Calculated properties

The Na<sub>Zn</sub>–V<sub>Zn</sub> complex in ZnO (zinc(II) oxide) was studied in HSE06 (remark: a level of Na_Zn may be missing), where its E<sub>b</sub> (positive if bound) for Fermi level in the middle of the gap equals -0.21 eV and its E<sub>b</sub> (positive if bound) for Fermi level at the conduction band minimum equals -0.77 eV. Within r²SCAN, N on O's site next to interstitial Ga in beta-Ga2O3 in C2/m (remark: N_O–Ga_i(+4) may not be converged) is found to have an E<sub>b</sub> (positive if bound) for N<sub>O</sub><sup>•</sup> + Ga<sub>i</sub><sup>•••</sup> -> (N<sub>O</sub>-Ga<sub>i</sub>)<sup>••••</sup> of -0.63 eV. The As<sub>Si</sub>–N<sub>i</sub> complex in Si (silicon) was studied in HSE06, where its E<sub>b</sub> (positive if bound) for Fermi level at the valence band maximum equals -0.18 eV, its E<sub>b</sub> (positive if bound) for Fermi level in the middle of the gap equals 0.56 eV, its E<sub>b</sub> (positive if bound) for Fermi level at the conduction band minimum equals 0.85 eV and its E<sub>b</sub> (positive if bound) for neutral pair from neutral constituents equals 1.13 eV. Within PBE0, the H<sub>i</sub>–H<sub>i</sub> complex in BN (boron nitride) in F-43m is found to have an E<sub>b</sub> (positive if bound) for H<sub>i</sub><sup>•</sup> + H<sub>i</sub><sup>•</sup> -> (H<sub>i</sub>-H<sub>i</sub>)<sup>••</sup> of -0.39 eV and an E<sub>b</sub> (positive if bound) for H<sub>i</sub><sup>×</sup> + H<sub>i</sub><sup>×</sup> -> (H<sub>i</sub>-H<sub>i</sub>)<sup>×</sup> of 3.58 eV. The O<sub>C</sub>–Sc<sub>Si</sub> complex in 4H-silicon carbide was studied in r²SCAN, where its E<sub>b</sub> (positive if bound) for O<sub>C</sub><sup>••</sup> + Sc<sub>Si</sub>′ -> (O<sub>C</sub>-Sc<sub>Si</sub>)<sup>•</sup> equals 2.49 eV, its E<sub>b</sub> (positive if bound) for O<sub>C</sub><sup>•</sup> + Sc<sub>Si</sub>′ -> (O<sub>C</sub>-Sc<sub>Si</sub>)<sup>×</sup> equals 2.12 eV and its E<sub>b</sub> (positive if bound) for O<sub>C</sub><sup>×</sup> + Sc<sub>Si</sub>′ -> (O<sub>C</sub>-Sc<sub>Si</sub>)′ equals 1.81 eV. Within PBE0, La on Hf's site next to La on Zr's site in HfZrO4 in Pc (an ordered alloy) (remark: the host may rearrange around La_Hf–La_Zr(+1); the host may rearrange around La_Hf(+1)) is found to have an E<sub>b</sub> (positive if bound) for La<sub>Hf</sub><sup>•</sup> + La<sub>Zr</sub><sup>×</sup> -> (La<sub>Hf</sub>-La<sub>Zr</sub>)<sup>•</sup> of 0.84 eV. Within HSE06, Sn on Ge's site next to a vacancy of Si in zinc-blende SiGe in F-43m (an ordered alloy) (remark: Sn_Ge(0) can rearrange into a lower defect) is found to have an E<sub>b</sub> (positive if bound) for Fermi level at the valence band maximum of 0.87 eV, an E<sub>b</sub> (positive if bound) for Fermi level in the middle of the gap of 0.85 eV, an E<sub>b</sub> (positive if bound) for Fermi level at the conduction band minimum of 1.00 eV and an E<sub>b</sub> (positive if bound) for neutral pair from neutral constituents of 0.90 eV. Within HSE06, the La<sub>Al</sub>–Cu<sub>i</sub> complex in alpha-aluminium oxide (remark: La_Al–Cu_i(+4) may not be converged) is found to have an E<sub>b</sub> (positive if bound) for La<sub>Al</sub><sup>•</sup> + Cu<sub>i</sub><sup>•••</sup> -> (La<sub>Al</sub>-Cu<sub>i</sub>)<sup>••••</sup> of -0.37 eV. Within HSE06, the Ta<sub>Hf</sub>–N<sub>i</sub> complex in monoclinic hafnium dioxide (remark: Ta_Hf–N_i(-2) can rearrange into a lower defect; Ta_Hf–N_i can rearrange into a lower defect; N_i(-3) can rearrange into a lower defect; the host may rearrange around N_i(-3); N_i can rearrange into a lower defect) is found to have an E<sub>b</sub> (positive if bound) for Ta<sub>Hf</sub><sup>•</sup> + N<sub>i</sub>′′′ -> (Ta<sub>Hf</sub>-N<sub>i</sub>)′′ of 1.10 eV. Zn on Sn's site next to a vacancy of O in rutile SnO2 in P42/mnm was studied in HSE06, where its E<sub>b</sub> (positive if bound) for Zn<sub>Sn</sub>′ + V<sub>O</sub><sup>••</sup> -> (Zn<sub>Sn</sub>-V<sub>O</sub>)<sup>•</sup> equals 2.05 eV and its E<sub>b</sub> (positive if bound) for Zn<sub>Sn</sub>′′ + V<sub>O</sub><sup>••</sup> -> (Zn<sub>Sn</sub>-V<sub>O</sub>)<sup>×</sup> equals 2.60 eV. Within HSE06, the Sr<sub>Zr</sub>–F<sub>i</sub> complex in monoclinic zirconium oxide in P2<sub>1</sub>/c (remark: Sr_Zr–F_i can rearrange into a lower defect; F_i can rearrange into a lower defect) is found to have an E<sub>b</sub> (positive if bound) for Sr<sub>Zr</sub>′′ + F<sub>i</sub>′ -> (Sr<sub>Zr</sub>-F<sub>i</sub>)′′′ of 0.35 eV. The C<sub>Si</sub>–Zr<sub>Si</sub> complex in α-quartz silicon dioxide was studied in r²SCAN, where its E<sub>b</sub> (positive if bound) for C<sub>Si</sub><sup>•</sup> + Zr<sub>Si</sub><sup>×</sup> -> (C<sub>Si</sub>-Zr<sub>Si</sub>)<sup>•</sup> equals 1.05 eV, its E<sub>b</sub> (positive if bound) for C<sub>Si</sub><sup>×</sup> + Zr<sub>Si</sub><sup>×</sup> -> (C<sub>Si</sub>-Zr<sub>Si</sub>)<sup>×</sup> equals 0.73 eV and its E<sub>b</sub> (positive if bound) for C<sub>Si</sub><sup>×</sup> + Zr<sub>Si</sub>′ -> (C<sub>Si</sub>-Zr<sub>Si</sub>)′ equals 1.84 eV. The Sn<sub>In</sub>–V<sub>Ga</sub> complex in InGaZnO<sub>4</sub> (IGZO) in P2/m (ordered alloy phase) was studied in HSE06 (remark: Sn_In–v_Ga(+2) can rearrange into a lower defect; the host may rearrange around Sn_In–v_Ga(+2); the host may rearrange around v_Ga(0); v_Ga can rearrange into a lower defect), where its E<sub>b</sub> (positive if bound) for Sn<sub>In</sub><sup>•</sup> + V<sub>Ga</sub><sup>×</sup> + h⁺ -> (Sn<sub>In</sub>-V<sub>Ga</sub>)<sup>••</sup> equals 0.40 eV. Within r²SCAN, the Ca<sub>Al</sub>–Zr<sub>Al</sub> complex in AlN (aluminum nitride) is found to have an E<sub>b</sub> (positive if bound) for Ca<sub>Al</sub><sup>•</sup> + Zr<sub>Al</sub><sup>•</sup> -> (Ca<sub>Al</sub>-Zr<sub>Al</sub>)<sup>••</sup> of -0.13 eV, an E<sub>b</sub> (positive if bound) for Ca<sub>Al</sub><sup>×</sup> + Zr<sub>Al</sub><sup>•</sup> -> (Ca<sub>Al</sub>-Zr<sub>Al</sub>)<sup>•</sup> of 0.23 eV, an E<sub>b</sub> (positive if bound) for Ca<sub>Al</sub>′ + Zr<sub>Al</sub><sup>•</sup> -> (Ca<sub>Al</sub>-Zr<sub>Al</sub>)<sup>×</sup> of 0.61 eV and an E<sub>b</sub> (positive if bound) for Ca<sub>Al</sub>′ + Zr<sub>Al</sub><sup>×</sup> -> (Ca<sub>Al</sub>-Zr<sub>Al</sub>)′ of 0.15 eV. Within r²SCAN, the La<sub>Ca</sub>–V<sub>Ca</sub> complex in fluorite calcium fluoride is found to have an E<sub>b</sub> (positive if bound) for La<sub>Ca</sub><sup>•</sup> + V<sub>Ca</sub>′ -> (La<sub>Ca</sub>-V<sub>Ca</sub>)<sup>×</sup> of 0.71 eV and an E<sub>b</sub> (positive if bound) for La<sub>Ca</sub><sup>•</sup> + V<sub>Ca</sub>′′ -> (La<sub>Ca</sub>-V<sub>Ca</sub>)′ of 1.19 eV. Within PBE0, the B<sub>Si</sub>–O<sub>i</sub> complex in beta-silicon nitride (remark: B_Si–O_i(0) can rearrange into a lower defect; B_Si–O_i can rearrange into a lower defect) is found to have an E<sub>b</sub> (positive if bound) for B<sub>Si</sub><sup>×</sup> + O<sub>i</sub><sup>×</sup> -> (B<sub>Si</sub>-O<sub>i</sub>)<sup>×</sup> of 1.14 eV.